Computed values

r²SCAN run on ZrAu6Al in C2/m finished: average volume of zirconium atoms by Bader partitioning = 12.9 Å³, average volume of gold atoms by Bader partitioning = 19.9 Å³, average volume of aluminum atoms by Bader partitioning = 8.2 Å³
r²SCAN run on Ga2Mo2C in No. 194 finished: electron occupation of the 2p subshell per carbon atom = 3.1, EF-referenced center of mass of the occupied C 2p partial DOS = -5.60 eV
r²SCAN+rVV10 run on C20H22N8Pd in P-1 finished: V/N = 9.0 Å3/atom
r²SCAN+U+rVV10 run on MnAg2K3Br9 in No. 164 finished: net magnetic moment μ = 0.00 μ_B/atom